| Formula | Case | Functional | Remark | Thermochemical onset at 0 K [eV] |
|---|---|---|---|---|
| gas-phase ion-pair formation e⁻ + GaMe2(OiPr) → GaMe(OiPr)⁺ + CH3⁻ + e⁻ | - | ωB97M-V//ωB97X-D3(BJ) | not checked against measurements | 9.47 |
| gas-phase dissociative ionization e⁻ + HfCl2(OtBu) → HfCl(OtBu) + Cl⁺ + 2 e⁻ | - | r²SCAN-D4//ωB97X-D3(BJ) | not checked against measurements; the spin-orbit correction may lower a closed shell slightly too much | 18.47 |
| dissociative electron capture by gaseous ZnCl₂(NH₃) to form the ZnCl₂⁻ anion and neutral NH₃ | - | r²SCAN-D4//ωB97X-D3(BJ) | not checked against measurements | -0.32 |
| the gas-phase ion-pair formation e⁻ + In(OH) → In⁺ + OH⁻ + e⁻ | - | CCSD(T)//ωB97X-D3(BJ) | not checked against measurements | 8.02 |
| gas-phase dissociative ionization e⁻ + MgCp(NCO) → Mg(NCO) + Cp⁺ + 2 e⁻ | - | ωB97M-V//ωB97X-D3(BJ) | not checked against measurements | 11.97 |
| the gas-phase dissociative electron attachment e⁻ + SnH2(C2H4) → SnH(C2H4)⁻ + H | - | ωB97M-V//ωB97X-D3(BJ) | not checked against measurements | 1.33 |
| dissociative electron capture by gaseous CH₃OO to give OCH₃ + O⁻ | parent molecule: methylperoxyl radical | ωB97M-V//ωB97X-D3(BJ) | not checked against measurements | 1.16 |
| the gas-phase dissociative ionization e⁻ + Sn(SiMe3)Cl3 → Sn(SiMe3)Cl2⁺ + Cl + 2 e⁻ | - | ωB97M-V//ωB97X-D3(BJ) | not checked against measurements | 10.69 |
| the gas-phase dissociative ionization e⁻ + Si(O)MeF → SiMeF + O⁺ + 2 e⁻ | - | CCSD(T)//ωB97X-D3(BJ) | not checked against measurements | 19.70 |
| gas-phase dissociative electron attachment e⁻ + Mg(vinyl)Cl → Mg(vinyl) + Cl⁻ | - | CCSD(T)//ωB97X-D3(BJ) | not checked against measurements | 1.38 |
| gas-phase DEA channel Hf(SiCl₃)Cl₃ + e⁻ → HfCl₃ + SiCl₃⁻ | - | ωB97M-V//ωB97X-D3(BJ) | not checked against measurements | -0.22 |
| gas-phase dissociative electron attachment e⁻ + MoCl2(OEt) → MoCl(OEt)⁻ + Cl | - | CCSD(T)//ωB97X-D3(BJ) | not checked against measurements | 2.71 |
| reaction CaH₂(g) + e⁻ → CaH⁺(g) + H⁻(g) + e⁻ | - | r²SCAN-D4//ωB97X-D3(BJ) | not checked against measurements | 7.38 |
| gas-phase electron-impact dissociative ionization BCl₂(NH₃) + e⁻ → NH₃⁺ + BCl₂ + 2e⁻ | - | CCSD(T)//ωB97X-D3(BJ) | not checked against measurements | 11.21 |
| gas-phase dissociative ionization e⁻ + GaH3(py) → GaH3 + pyridine⁺ + 2 e⁻ | py: pyridine | r²SCAN-D4//ωB97X-D3(BJ) | not checked against measurements | 9.84 |
| the gas-phase dissociative electron attachment e⁻ + SF3Br → SF3 + Br⁻ | - | B2GP-PLYP-D3(BJ)//ωB97X-D3(BJ) | not checked against measurements | -1.54 |
| neutral loss of OH on electron ionization of gaseous AsO(OH)₂ (products: AsO(OH)⁺ + OH + 2 e⁻) | - | PBE0-D3(BJ)//ωB97X-D3(BJ) | not checked against measurements | 12.04 |
| gas-phase dissociative electron attachment e⁻ + W(tBu)F5 → W(tBu)F4 + F⁻ | - | B2GP-PLYP-D3(BJ)//ωB97X-D3(BJ) | not checked against measurements | 0.89 |
| gas-phase dissociative electron attachment e⁻ + InMe(nBu) → InMe + nBu⁻ | - | CCSD(T)//ωB97X-D3(BJ) | not checked against measurements | 0.88 |
| process TiI(g) + e⁻ → Ti⁺(g) + I(g) + 2e⁻ | - | ωB97M-V//ωB97X-D3(BJ) | not checked against measurements; unsure, as CCSD(T) disagrees; includes a large, rough spin-orbit shift | 9.44 |
| the gas-phase dissociative ionization e⁻ + NbOBr → NbO⁺ + Br + 2 e⁻ | - | r²SCAN-D4//ωB97X-D3(BJ) | not checked against measurements | 11.39 |
| the gas-phase dissociative electron attachment e⁻ + SnMe3(NHtBu) → SnMe3 + NHtBu⁻ | - | ωB97M-V//ωB97X-D3(BJ) | not checked against measurements | 2.34 |
| gas-phase dissociative ionization e⁻ + Mo(NtBu)2Cl → Mo(NtBu)Cl⁺ + NtBu + 2 e⁻ | - | B2GP-PLYP-D3(BJ)//ωB97X-D3(BJ) | not checked against measurements; spin-contaminated | 12.19 |
| the gas-phase ion-pair formation e⁻ + MoCl5(NH2) → MoCl5⁻ + NH2⁺ + e⁻ | - | ωB97M-V//ωB97X-D3(BJ) | not checked against measurements; far from the other functionals | 7.95 |
| the gas-phase ion-pair formation e⁻ + 1-C6H12 → CH2CHCH2CH2⁺ (rearranged) + C2H5⁻ + e⁻ | parent molecule: 1-hexene | B2GP-PLYP-D3(BJ)//ωB97X-D3(BJ) | not checked against measurements | 10.53 |
| the gas-phase dissociative electron attachment e⁻ + Zr(OtBu)4 → Zr(OtBu)3 + OtBu⁻ | - | ωB97M-V//ωB97X-D3(BJ) | not checked against measurements | 3.27 |
| OH⁻ formation from gaseous FeO(OH) by electron-induced ion-pair dissociation, leaving FeO⁺ | - | r²SCAN-D4//ωB97X-D3(BJ) | not checked against measurements; a ground state's spin is unsure | 10.88 |
| gas-phase EI fragmentation IrF(CO)₂ + e⁻ → [Ir(CO)₂]⁺ + F + 2e⁻ | - | PBE0-D3(BJ)//ωB97X-D3(BJ) | not checked against measurements; a ground state's spin is unsure | 13.13 |
| gas-phase ion-pair formation e⁻ + InMe3(NMe3) → InMe2(NMe3)⁺ + CH3⁻ + e⁻ | - | B2GP-PLYP-D3(BJ)//ωB97X-D3(BJ) | not checked against measurements | 7.70 |
| gas-phase dissociative electron attachment e⁻ + AlCl3(PMe3) → AlCl2(PMe3)⁻ + Cl | - | PBE0-D3(BJ)//ωB97X-D3(BJ) | not checked against measurements | 3.98 |
| reaction NH₂Cl(g) + e⁻ → NHCl⁺(g) + H⁻(g) + e⁻ | - | r²SCAN-D4//ωB97X-D3(BJ) | not checked against measurements; a ground state's spin is unsure | 13.32 |
| the gas-phase dissociative ionization e⁻ + BH3(py) → BH2(py)⁺ + H + 2 e⁻ | py: pyridine | PBE0-D3(BJ)//ωB97X-D3(BJ) | not checked against measurements | 9.00 |